Simulation summary

HSE06@PBE predicts that a two-dimensional crystal of HfPtSSe3 (remark: doubtful) has an E_vac − E_VBM of 5.88 eV.
GGA-PBEsol gives cubic double perovskite Ba2MgWO6 (under biaxial strain of -1.6% in the (001) plane) a lowest ω_opt(Γ) (< 0 if imaginary) of 106.0 cm^-1, an ε∞ (isotropic average) of 4.634, a mean long-wavelength refractive index of 2.153 and an optical anisotropy Δn (ne − no) of 0.005.
PBE+D3(BJ) gives hexagonal ordered AlSe0.5S0.5 in P63mc a ΔHf of -0.78 eV per atom.
mBJ gives trigonal Cd2Mg6S5Se3 in P3m1 (under biaxial strain of +3% in the (0001) plane) an average electron effective mass of 0.36 m_e.
PET-OMAD-S (machine-learned potential) predicts that orthorhombic CuTaSe3 in Amm2 has a bulk modulus K of 73 GPa.
r²SCAN predicts that orthorhombic TiTaCoAl3 in Amm2 has an a-axis lattice constant of 3.948 Å, a b-axis lattice constant of 3.682 Å, a lattice parameter c of 12.14 Å, a crystallographic density Dx of 6.938 g/cm3, a mean distance to the closest neighbouring atom of 2.633 Å and a shortest bond length from Ta to its first coordination sphere of 2.719 Å.
GGA-PBE predicts that monoclinic ScInAl2N4 in Pm (uniaxially strained by +3.6% along [010], zero transverse strain) has a mean distance to the closest neighbouring atom of 1.974 Å, a shortest bond length from N to its first coordination sphere of 1.905 Å and a maximum distance from N to its first-shell neighbors of 2.214 Å.
GFN1-xTB (tight binding) predicts that trigonal WTiSSe3 in P3m1 ((0001) biaxial strain, ε∥ = -4.5%, ε⊥ = 0) has a strain energy of 42.34 meV atom⁻¹ and a mean in-plane normal stress in the tension-positive convention of -9.068 GPa.